Q: What does r²SCAN+U give for calcite-type BFeO<sub>3</sub> (temperature: 300)?
A: The 4-phonon to total scattering rate ratio τ<sub>4ph</sub>⁻¹/τ<sub>tot</sub>⁻¹ for heat-carrying modes (phonon BTE, r2SCAN+U, 300 K) is 3.8 % and the r2SCAN+U BTE phonon MFP at 50% thermal conductivity accumulation at 300 K is 36.4 nm.